We ran Ziman's formula (on r²SCAN's electron-phonon coupling, with PBEsol's spin-orbit correction) on ordered Hf0.5Zr0.5Os in P4/mmm (spin-orbit: if heavy) and found that its r2SCAN phonon-limited temperature coefficient of resistivity α at 300 K with any correction for spin-orbit coupling is 0.368 % per K.

We ran Ziman's formula (on r²SCAN's electron-phonon coupling, with PBEsol's spin-orbit correction) on TaTc in Pm-3m (spin-orbit: if heavy) and found that its r2SCAN phonon-limited temperature coefficient of resistivity α at 300 K with any correction for spin-orbit coupling is 0.378 % per K.

We ran Ziman's formula (on r²SCAN's electron-phonon coupling, with PBEsol's spin-orbit correction) on W2Mo2P3Te2 in R3m (spin-orbit: if heavy) and found that its r2SCAN phonon-limited temperature coefficient of resistivity α at 300 K with any correction for spin-orbit coupling is 0.392 % per K.

We ran Ziman's formula (on r²SCAN's electron-phonon coupling, with PBEsol's spin-orbit correction) on Cs2Au3Zn3 in R-3m (spin-orbit: if heavy) and found that its r2SCAN phonon-limited temperature coefficient of resistivity α at 300 K with any correction for spin-orbit coupling is 0.340 % per K.

We ran Ziman's formula (on r²SCAN's electron-phonon coupling, with PBEsol's spin-orbit correction) on Ni2PdSn4 in C2/m (spin-orbit: if heavy) and found that its r2SCAN phonon-limited temperature coefficient of resistivity α at 300 K with any correction for spin-orbit coupling is 0.353 % per K.

We ran Ziman's formula (on r²SCAN's electron-phonon coupling, with PBEsol's spin-orbit correction) on Th4C3N in R-3m (spin-orbit: if heavy) and found that its r2SCAN phonon-limited temperature coefficient of resistivity α at 300 K with any correction for spin-orbit coupling is 0.416 % per K.

When Ta3B4 in Immm (spin-orbit: if heavy) is calculated with Ziman's formula (on r²SCAN's electron-phonon coupling, with PBEsol's spin-orbit correction), the r2SCAN phonon-limited temperature coefficient of resistivity α at 300 K with any correction for spin-orbit coupling is 0.442 % per K.

When KZn2Sb2 in I4/mmm (spin-orbit: if heavy) is calculated with Ziman's formula (on r²SCAN's electron-phonon coupling, with PBEsol's spin-orbit correction), the r2SCAN phonon-limited temperature coefficient of resistivity α at 300 K with any correction for spin-orbit coupling is 0.340 % per K.

We ran Ziman's formula (on r²SCAN's electron-phonon coupling, with PBEsol's spin-orbit correction) on HfAlB4 in P6/mmm (spin-orbit: if heavy) and found that its r2SCAN phonon-limited temperature coefficient of resistivity α at 300 K with any correction for spin-orbit coupling is 0.512 % per K.

We ran Ziman's formula (on r²SCAN's electron-phonon coupling, with PBEsol's spin-orbit correction) on Cu2ZnGaTe4 in I-42m (spin-orbit: if heavy) and found that its r2SCAN phonon-limited temperature coefficient of resistivity α at 300 K with any correction for spin-orbit coupling is 0.350 % per K.

When Sc7As5Te2 in R-3m (spin-orbit: if heavy) is calculated with Ziman's formula (on r²SCAN's electron-phonon coupling, with PBEsol's spin-orbit correction), the r2SCAN phonon-limited temperature coefficient of resistivity α at 300 K with any correction for spin-orbit coupling is 0.385 % per K.

When Sc2BiSb in R-3m (spin-orbit: if heavy) is calculated with Ziman's formula (on r²SCAN's electron-phonon coupling, with PBEsol's spin-orbit correction), the r2SCAN phonon-limited temperature coefficient of resistivity α at 300 K with any correction for spin-orbit coupling is 0.367 % per K.

When AcCd2Al2 in I4/mmm (spin-orbit: if heavy) is calculated with Ziman's formula (on r²SCAN's electron-phonon coupling, with PBEsol's spin-orbit correction), the r2SCAN phonon-limited temperature coefficient of resistivity α at 300 K with any correction for spin-orbit coupling is 0.361 % per K.

When Pt2Ga in Fm-3m (spin-orbit: if heavy) is calculated with Ziman's formula (on r²SCAN's electron-phonon coupling, with PBEsol's spin-orbit correction), the r2SCAN phonon-limited temperature coefficient of resistivity α at 300 K with any correction for spin-orbit coupling is 0.348 % per K.

We ran Ziman's formula (on r²SCAN's electron-phonon coupling, with PBEsol's spin-orbit correction) on Zr2WN2 in P4/nmm (spin-orbit: if heavy) and found that its r2SCAN phonon-limited temperature coefficient of resistivity α at 300 K with any correction for spin-orbit coupling is 0.429 % per K.

We ran Ziman's formula (on r²SCAN's electron-phonon coupling, with PBEsol's spin-orbit correction) on Li5Pd4Pt in P-6m2 (spin-orbit: if heavy) and found that its r2SCAN phonon-limited temperature coefficient of resistivity α at 300 K with any correction for spin-orbit coupling is 0.368 % per K.

We ran Ziman's formula (on r²SCAN's electron-phonon coupling, with PBEsol's spin-orbit correction) on WP (tungsten phosphide) in P42mc and found that its r2SCAN phonon-limited temperature coefficient of resistivity α at 300 K with any correction for spin-orbit coupling is 0.394 % per K.

We ran Ziman's formula (on r²SCAN's electron-phonon coupling, with PBEsol's spin-orbit correction) on ScTeSe4 in C2/m and found that its r2SCAN phonon-limited temperature coefficient of resistivity α at 300 K with any correction for spin-orbit coupling is 0.349 % per K.

We ran Ziman's formula (on r²SCAN's electron-phonon coupling, with PBEsol's spin-orbit correction) on IrPt in R-3m and found that its r2SCAN phonon-limited temperature coefficient of resistivity α at 300 K with any correction for spin-orbit coupling is 0.353 % per K.

When Ta4C3 in C2/m (spin-orbit: if heavy) is calculated with Ziman's formula (on r²SCAN's electron-phonon coupling, with PBEsol's spin-orbit correction), the r2SCAN phonon-limited temperature coefficient of resistivity α at 300 K with any correction for spin-orbit coupling is 0.416 % per K.

We ran Ziman's formula (on r²SCAN's electron-phonon coupling, with PBEsol's spin-orbit correction) on Ta2N (ditantalum nitride) in P-3m1 (spin-orbit: if heavy) and found that its r2SCAN phonon-limited temperature coefficient of resistivity α at 300 K with any correction for spin-orbit coupling is 0.391 % per K.

When TaIr in Cmcm (spin-orbit: if heavy) is calculated with Ziman's formula (on r²SCAN's electron-phonon coupling, with PBEsol's spin-orbit correction), the r2SCAN phonon-limited temperature coefficient of resistivity α at 300 K with any correction for spin-orbit coupling is 0.349 % per K.

When 1T-platinum ditelluride (spin-orbit: if heavy) is calculated with Ziman's formula (on r²SCAN's electron-phonon coupling, with PBEsol's spin-orbit correction), the r2SCAN phonon-limited temperature coefficient of resistivity α at 300 K with any correction for spin-orbit coupling is 0.349 % per K.

When LiPtGa in P-3m1 (spin-orbit: if heavy) is calculated with Ziman's formula (on r²SCAN's electron-phonon coupling, with PBEsol's spin-orbit correction), the r2SCAN phonon-limited temperature coefficient of resistivity α at 300 K with any correction for spin-orbit coupling is 0.358 % per K.